First-principles data

formula  case  functional  remark  isotropic ⁹¹Zr HFCC [MHz]
monoclinic zirconium(IV) oxide  complex formed by oxygen-site nitrogen and zirconium-site lanthanum, charge +3, spin 1/2, on the O site with 3 Zr at a mean 2.09 Å, about C1 symmetry, nucleus: Zr with 7 O at 2.04 to 2.31 Å, 3.08 Å from the atom with the most spin  r²SCAN on HSE06 geometries  the isotropic part is numerically unsure by about 3 MHz; the isotropic part lacks core polarization; in a test radical the isotropic part was over 25% off the all-electron value  -15.6